Calculated properties

DFT-HSE06 predicts that Au₄BaSr (Immm) (remark: doubtful: it includes the strain energy of another functional's geometry) has an enthalpy of formation of -0.70 eV atom⁻¹.
DFT-HSE06 predicts that the RuTi₂ (100) surface (I4/mmm) (7.6 Å film) (remark: doubtful: it includes the strain energy of another functional's geometry) has a surface energy per unit area of 2.64 J/m^2.